Computed values

## a single Bi adatom at an A step (with a square microfacet) of Pt(111)
r2SCAN+rVV10 results
remark: the slab's magnetism may be an artefact
energy at the step's foot relative to the terrace: -0.761 eV

## isolated Pt adatom at the B-type step (triangular microfacet) on Rh(111)
RPBE results
energy at the step's foot relative to the terrace: -0.765 eV